Simulation summary

Crystal; Symmetry; System; Method; Remark; Marcus barrier for electron capture in charge state +2 [eV]
beta-Ga2O3; C2/m; S on O's site next to a vacancy of Ga, on the Ga site with 4 O neighbours at a mean 1.84 Å and the O site with 3 Ga neighbours at a mean 1.87 Å, net spin 1 μB at charge +2 and 0 μB at charge +1, in a metastable form at charge +1; DD-r2SCAN; "it has rearranged away from the named sites; one charge is never the lowest (negative U); the same atoms are lower as another defect; such barriers missed their lab check, and real ones can be far lower"; 0.00